- GaAlIn4Se3S3 (Cm), +2% (001) biaxial strain, out-of-plane dimension fixed: SevenNet-l3i5+D3(BJ) (machine-learned potential) (remark: doubtful: it relaxed to a cell whose proportions differ from the given one's by over 8%) energy relative to the unstrained cell 5.896 meV/atom, mean in-plane stress, positive in tension 1.985 GPa
- SnGa2Ti2Ge (P4mm), uniaxial strain ∥ [110]: +1%: DFT-PBEsol density of states within about 0.2 eV of the Fermi level 0.668 states/eV per atom, energy relative to the unstrained cell 0.910 meV/atom, uniaxial stress, positive in tension 1.482 GPa
- CoAu2PtSi4 (Pm): DFT (LDA) formation energy -0.29 eV per atom
- CdPbS2 (Cm): DFT-PBE shortest distance from Pb to its first shell of neighbours 2.913 Å, longest distance from Pb to its first shell of neighbours 3.022 Å